- Cu2GaZn3 (#115): HSE06 incompressibility 76 GPa
- AgIn2AsS2 (#119): SOGGA11 incompressibility 39 GPa
- LiAg3TiSe3S (#160): PBEsol+U incompressibility 34 GPa
- InAg6Al (#187): MACE-MPA-0 (machine-learned potential) incompressibility 79 GPa
- ZnAg2SiTe4 (#121): PET-OMat-S+D3(BJ) (machine-learned potential) incompressibility 49 GPa
- WMoIrAl (#216): MACE-MPA-0 (machine-learned potential) incompressibility 311 GPa
- Rh4NiIrAl6 (#139): HSE06 incompressibility 215 GPa
- Cu2HfS3 (#12): PBEsol incompressibility 62 GPa
- HfNbP2 (R3m): PBEsol incompressibility 170 GPa
- Nb4CN3 (#42): PBEsol incompressibility 324 GPa
- Cd3Hg2STe4 (#44): Stillinger-Weber (force field) incompressibility 46 GPa
- Ba2SrS3 (Immm): PBEsol incompressibility 48 GPa
- TaMnFeSn (#216): LDA incompressibility 246 GPa
- SrS2O6 (R3): MACE-MPA-0+D3(BJ) (machine-learned potential) incompressibility 18 GPa
- Pt10PdAu (C2/m): EAM (force field) incompressibility 272 GPa
- HfSnSe2Te2 (#156): rVV10 incompressibility 30 GPa
- TaVN (#164): PET-MAD-S 1.6 (machine-learned potential) incompressibility 242 GPa
- AuAgSn (#216): PET-OMAD-S (machine-learned potential) incompressibility 86 GPa
- IrRh2Pt (#139): PBEsol incompressibility 319 GPa
- NiAg (#166): EAM (force field) incompressibility 117 GPa
- Sc3TiN4 (#65): HSE06 incompressibility 240 GPa
- In2Ga2AlSb5 (#44): PET-OMAD-S+D3(BJ) (machine-learned potential) incompressibility 50 GPa
- MoRhP (#189): MACE-MPA-0 (machine-learned potential) incompressibility 302 GPa
- ScRhH6 (R-3m): PBEsol incompressibility 94 GPa
- Sr2AgZn (Amm2): PBEsol incompressibility 29 GPa
- SrPtAs2O8 (#12): SevenNet-l3i5+D3(BJ) (machine-learned potential) incompressibility 65 GPa
- KTlPbI4 (Cm): PBEsol incompressibility 12 GPa
- Zn2TiGeO6 (#146): HISS incompressibility 238 GPa
- Ir2SnPb3 (#224): PBEsol incompressibility 107 GPa
- BaCaOS (P63mc): HSE06 incompressibility 50 GPa
- SrAg4P2 (#166): HSE06 incompressibility 68 GPa
- rock-salt CaO (Fm-3m): AFQMC incompressibility 118 GPa [experiment: bulk modulus 114 GPa (298 K, crystalline)]